Computed values

Calculations on L12 NbCo3 (Pm-3m) with PET-OMat-S (machine-learned potential) yield an isotropic shear modulus μ (Hill approximation) of 109.0 GPa, an E_Hill of 276.7 GPa, a C11 of 291.5 GPa, a C12 of 153.8 GPa, a C44 of 148.4 GPa and a Poisson's ratio (Voigt–Reuss–Hill average) of 0.269.